Within SCAN+rVV10, an Y atom occupying a La lattice site (YLa) (next to 4 Pd and 8 Si) in PdLa$_{2}$Si$_{3}$ (Fmmm) (site fraction 1/8) is found to have a mean density of states in a window of roughly ±0.4 eV centred on E$_{F}$ of 0.411 states/eV per atom.